{"compound": "HfAlC2", "space_group": "P4/mmm, No. 123", "method": "r2SCAN meta-GGA", "mean atomic volume [Å³/atom]": 11.4}
{"compound": "double perovskite strontium aluminum niobate", "system": "Lu on the Sr site, on 1 of 8 sublattice sites", "method": "DFT (PBEsol)", "unit-cell parameter a [Å]": 7.747, "mean distance between the dopant and its 12 nearest neighbours [Å]": 2.689, "relative change in mean atomic volume [%]": -0.686}
{"compound": "(10-10) VMoSi surface", "space_group": "P-62m, No. 189", "system": "film thickness 23.0 Å", "method": "r2SCAN meta-GGA", "calculated band gap [eV]": 0.00}
{"compound": "RbCrCl3", "space_group": "C2/c", "system": "Fe substituting for Cr (site 2 of 2), 1 in 8", "method": "r2SCAN meta-GGA", "remark": "not the ground state", "ΔE_sub [eV]": 0.81}
{"compound": "Hf2N2Se", "space_group": "Immm", "method": "DFT (PBEsol)", "transverse acoustic velocity v_T in polycrystalline form [km/s]": 2.643, "θ_D from the mean sound velocity [K]": 340.4}
{"compound": "Ag3Cu4", "space_group": "R-3m", "system": "(11-20) surface, 5.5 Å film", "method": "WC", "remark": "doubtful: the k-mesh, or the interpolation on it, may be too coarse", "electronic density of states near the Fermi level (within about 0.2 eV) [states/eV per atom]": 0.329}
{"compound": "(010) Sc2TiRu3Si3 surface", "space_group": "Amm2, No. 38", "system": "film thickness 11.6 Å", "method": "HSE12", "electronic density of states near the Fermi level (within about 0.2 eV) [states/eV per atom]": 0.348}
{"compound": "(101) Cd2GeSe4 surface", "space_group": "I-42m, No. 121", "system": "film thickness 15.7 Å", "method": "r2SCAN+rVV10", "E_vac − E_VBM [eV]": 6.10}
{"compound": "(11-20) SrVZnF6 surface", "space_group": "P312, No. 149", "system": "film thickness 5.4 Å", "method": "HSE06 hybrid DFT", "calculated band gap [eV]": 2.75}
{"compound": "(10-10) BaMn3As3 surface", "space_group": "P63/m, No. 176", "system": "film thickness 15.0 Å", "method": "DFT (PBEsol)", "remark": "doubtful: the cells may be in different spin or electronic states, so their differences needn't come from the stated change", "surface energy [J m-2]": 0.35}
{"compound": "Hf2TaSnS8", "space_group": "P3m1, No. 156", "system": "La on the Hf site (site 2 of 2), on 1 of 8 sublattice sites", "method": "r2SCAN+D3(BJ)", "ΔE_sub [eV]": 1.87}
{"compound": "LaInOSe2", "space_group": "Aem2", "system": "neutral Se vacancy (next to 1 In), 30-atom cell, from the pure elements", "method": "SG4", "remark": "doubtful: it includes the strain energy of another functional's geometry", "ΔE_f [eV]": 1.50}
{"compound": "MgHfNi2Bi2", "space_group": "I-42d", "method": "HSE06 hybrid DFT", "remark": "doubtful: it includes the strain energy of another functional's geometry", "ΔE_f [eV/atom]": -0.45}
{"compound": "TlSe-type KInS2", "method": "DFT (PBEsol)", "remark": "without LO-TO splitting", "ω_max(Γ) [1/cm]": 334}
{"compound": "FrAgGeF6", "space_group": "P312, No. 149", "method": "r2SCANh", "calculated largest eigenvalue gap in the neighborhood of the Fermi level [eV]": 4.397, "calculated ε(lowest unoccupied) − ε(highest occupied) [eV]": 4.397}
{"compound": "Sr2PdGa10", "space_group": "I4/mmm, No. 139", "system": "Na on the Sr site, on 1 of 4 sublattice sites", "method": "r2SCAN meta-GGA", "ΔE_sub [eV]": 1.63}
{"compound": "ZrNi5Si", "space_group": "P4/mmm, No. 123", "system": "Fe on the Ni site (12-fold site), on 1 of 20 sublattice sites", "method": "SOGGA11", "ΔE_sub [eV]": 0.45}
{"compound": "Ag2CdGeTe3S", "space_group": "P1, No. 1", "method": "DFT (PBEsol)", "ΔE_f [eV/atom]": -0.16}
{"compound": "(100) Zr2AgAl2 surface", "space_group": "P4/mbm, No. 127", "system": "film thickness 6.6 Å", "method": "HISS", "electronic density of states near the Fermi level (within about 0.2 eV) [states/eV per atom]": 0.780}
{"compound": "BaLaNO", "space_group": "Pca21", "system": "(100) surface, 3.7 Å film", "method": "r2SCAN meta-GGA", "CBM depth below vacuum [eV]": 1.04}
{"compound": "MgCuAs", "space_group": "Pnma, No. 62", "system": "neutral Mg vacancy (9-fold site), 48-atom supercell, elemental reference states", "method": "r2SCAN+D3(BJ)", "remark": "doubtful", "ΔE_f [eV]": 1.33}
{"compound": "(001) LaPtGe2 surface", "space_group": "Cmcm, No. 63", "system": "film thickness 11.0 Å", "method": "SG4", "remark": "doubtful: it includes the strain energy of another functional's geometry", "surface energy [J m-2]": 1.16}
{"compound": "ScGa2Al3N6", "space_group": "P3m1", "method": "TPSS", "calculated largest eigenvalue gap in the neighborhood of the Fermi level [eV]": 2.795, "calculated ε(lowest unoccupied) − ε(highest occupied) [eV]": 2.795}
{"compound": "Mn2InTaO6", "space_group": "R3, No. 146", "system": "S on the O site (site 1 of 2), on 1 of 24 sublattice sites", "method": "DFT (PBEsol)", "ΔE_sub [eV]": 3.10}